Calculated properties

The reaction Mo(cht)(CO)3 → C10H7MoO3* + H* (by C-H scission; Mo(cht)(CO)3 = tricarbonyl(cycloheptatriene)molybdenum) on W (110), bare (surface cell area 1.13 nm², p = 10 Pa) was studied in transition-state theory on optB88-vdW//r2SCAN+rVV10 (remark: r2SCAN+rVV10 missed its lab check on sticking probabilities), where its log10 of the backward rate constant (s⁻¹) at 250 °C equals 3.4 and its log10 of the reaction probability at 250 °C equals 0.0.